DFT results

| Compound | Space group | System | Method | Result |
|---|---|---|---|---|
| TiNi3Si2 | P-6m2, hexagonal | - | r2SCAN | density of states within about 0.2 eV of the Fermi energy 0.558 states/eV per atom; spin polarization near EF 14.18 %; highest spin moment of any atom 0.399 μ_B |
| KNp2Te6 | Immm | +3% biaxial strain in the (001) plane | r²SCAN+SOC | density of states within about 0.2 eV of the Fermi energy 0.599 states/eV per atom; largest orbital moment magnitude on any atom 1.487 μ_B |
| MoMnIrGe | F-43m | -2% uniaxial strain along [001] | LDA | density of states within about 0.2 eV of the Fermi energy 0.354 states/eV per atom; ⟨vF⟩ 3.416 10⁵ m/s; spin polarization near EF 29.09 %; highest spin moment of any atom 2.510 μ_B; magnetocrystalline anisotropy energy (MAE, easy axis positive) -0.077 meV per atom; magnetocrystalline anisotropy energy per unit volume (positive values favor an easy axis) -0.929 MJ/m³ |
| AuAgZn2 | Fm-3m, cubic | - | HSE12 | density of states within about 0.2 eV of the Fermi energy 0.199 states/eV per atom; ⟨vF⟩ 16.99 10⁵ m/s; arithmetic mean of the Voigt and Reuss shear moduli 30.84 GPa; modulus of elasticity (Hill average) 84.84 GPa; c11 126.1 GPa; c12 107.1 GPa |
| InGe2Te3 | Immm, orthorhombic | +3% biaxial strain parallel to (001) | r²SCAN+SOC | density of states within about 0.2 eV of the Fermi energy 0.389 states/eV per atom |
| Ti2SnS3Se3 | P3m1, trigonal | uniaxially strained by -1% along [1-100] | LDA | density of states within about 0.2 eV of the Fermi energy 0.191 states/eV per atom |
| Ta2W3Co4 | P-3m1, trigonal | - | HSE06 | density of states within about 0.2 eV of the Fermi energy 0.364 states/eV per atom; spin polarization near EF 17.75 %; highest spin moment of any atom 1.995 μ_B |
| Re2S2SeTe | Pm, monoclinic | - | OFR2 | density of states within about 0.2 eV of the Fermi energy 0.326 states/eV per atom |
| LaAlSi2 | P-3m1 | - | rev-vdW-DF2 | density of states within about 0.2 eV of the Fermi energy 0.293 states/eV per atom |
| FeNi4 | I4/m, tetragonal | - | HSE12 | density of states within about 0.2 eV of the Fermi energy 0.273 states/eV per atom; spin polarization near EF -33.55 %; highest spin moment of any atom 3.481 μ_B |
| Mn2Au4Zn3 | C2/m, monoclinic | - | HISS | density of states within about 0.2 eV of the Fermi energy 0.236 states/eV per atom; spin polarization near EF -8.86 %; highest spin moment of any atom 4.553 μ_B |
| In4S3Se2Te | Cm, monoclinic | - | rev-vdW-DF2 | density of states within about 0.2 eV of the Fermi energy 0.141 states/eV per atom |
| Ti2Ni6B | Fm-3m, cubic | - | TM | density of states within about 0.2 eV of the Fermi energy 1.374 states/eV per atom |
| ZrNbCr2Ge2 | P4mm | - | v2-sregTM | density of states within about 0.2 eV of the Fermi energy 1.058 states/eV per atom; spin polarization near EF 33.91 %; highest spin moment of any atom 0.419 μ_B |
| Ge7Si2C | R3m, rhombohedral | - | LDA | density of states within about 0.2 eV of the Fermi energy 0.076 states/eV per atom |
| Sc6AlSn | P4/mmm, tetragonal | applied [001]–[100] shear of +1.5% | r²SCAN+SOC | density of states within about 0.2 eV of the Fermi energy 1.695 states/eV per atom; energy relative to the unstrained structure 0.797 meV per atom; shear stress component 0.758 GPa |